Simulation summary

* Ni7Cu3 (space group C2/m): LDA (remark: doubtful: it includes the strain energy of another functional's geometry) energy of formation 0.06 eV/atom
* MgCu2ZnO4 (space group Pmm2): HSE06 (remark: doubtful: it includes the strain energy of another functional's geometry) energy of formation -1.11 eV/atom
* tetragonal Zn5SeTe4 (space group I-4): rSCAN energy of formation -0.61 eV/atom
* orthorhombic WRuCoSi3 (tungsten ruthenium cobalt silicide) (space group Pmm2): HSE06 (remark: doubtful: it includes the strain energy of another functional's geometry) energy of formation -0.21 eV/atom
* Ti3RuCoCu (space group I4/mmm), I4/mmm order with 80% unlike pairs: r2SCAN (remark: doubtful: it includes the strain energy of another functional's geometry) energy of formation -0.41 eV/atom
* monoclinic Re-Au-Cu compound ReAu3Cu (space group C2/c): r2SCAN (remark: doubtful) energy of formation 0.45 eV/atom
* L10 MnNi (space group P4/mmm): AM05 (remark: doubtful: it includes the strain energy of another functional's geometry) energy of formation 0.00 eV/atom
* monoclinic Re3SSe5 (space group Cm): r²SCAN+rVV10 energy of formation -0.27 eV/atom
* trigonal Ni-Sn compound Ni2Sn3 (space group P-3m1): r2SCAN energy of formation 0.00 eV/atom
* orthorhombic Sc3Ge4 (scandium germanide) (space group Cmcm): MS-B86bl (remark: doubtful: it includes the strain energy of another functional's geometry) energy of formation -0.75 eV/atom
* ZrRuOsAl (space group F-43m): LDA energy of formation -0.53 eV/atom
* La5P4S (space group Immm): r2SCAN energy of formation -2.00 eV/atom
* orthorhombic Fe-Pt-Co compound FePt2Co (space group Pmmm): r2SCAN energy of formation -0.27 eV/atom
* orthorhombic MnTa3B4 (manganese tantalum boride) (space group Pmm2): r2SCAN energy of formation -0.71 eV/atom
* tetragonal Ir-Hg-Tl compound Ir4HgTl3 (space group P4/mmm): SCAN (remark: doubtful: it includes the strain energy of another functional's geometry) energy of formation 0.78 eV/atom
* hexagonal Y3O (yttrium oxide) (space group P6322): HSE06 energy of formation -1.43 eV/atom
* rhombohedral Ga4Al3P3Sb4 (space group R3m): SCAN+rVV10 (remark: doubtful: it includes the strain energy of another functional's geometry) energy of formation -0.23 eV/atom
* trigonal SrCaNI (space group P-3m1): r2SCAN energy of formation -1.41 eV/atom
* tetragonal Sc-Fe-Pd compound Sc4FePd (space group P4/mmm): BEEF-vdW energy of formation -0.30 eV/atom
* tetragonal V-Rh-Au compound VRhAu (space group I4mm): N12 energy of formation -0.13 eV/atom
* SbInSeTe2 (space group R3m): r²SCAN+rVV10 (remark: doubtful: it includes the strain energy of another functional's geometry) energy of formation -0.33 eV/atom
* SrZrSO6 (space group P312): r2SCAN energy of formation -2.38 eV/atom
* monoclinic TiS2 (titanium sulfide) (space group C2/m): rSCAN (remark: doubtful: it includes the strain energy of another functional's geometry) energy of formation -1.35 eV/atom; vs observed: TiS2 (P-3m1): formation enthalpy -400.8 kJ/mol, or -1.385 eV/atom (298.15 K)
* tetragonal La2CoPtGa4Al8 (space group I4/mmm): PET-OMat-S (machine-learned potential) energy of formation -0.60 eV/atom
* SnC (space group R3m): PET-OMAD-S (machine-learned potential) energy of formation 0.75 eV/atom
* K2Li2SeTe (space group P4mm): WC (remark: doubtful: it includes the strain energy of another functional's geometry) energy of formation -1.14 eV/atom
* hexagonal Zr-Pd-Ni-Al compound ZrPdNiAl (space group P-6m2): optB88-vdW (remark: doubtful: it includes the strain energy of another functional's geometry) energy of formation -0.72 eV/atom
* orthorhombic BaTiP2 (barium titanium phosphide) (space group Cmcm): OFR2 energy of formation -1.12 eV/atom
* orthorhombic Zr2RuSi2 (zirconium ruthenium silicide) (space group Immm): LDA (remark: doubtful: it includes the strain energy of another functional's geometry) energy of formation -0.94 eV/atom
* monoclinic MnCo2Bi3S6 (manganese cobalt bismuth sulfide) (space group C2/m): HSE06 (remark: doubtful) energy of formation -0.43 eV/atom
* cubic AlFe2Si (aluminum iron silicide) (space group Fm-3m): PBEsol energy of formation -0.56 eV/atom
* hexagonal AuRhSe2 (gold rhodium selenide) (space group P63/mmc): r2SCAN energy of formation -0.37 eV/atom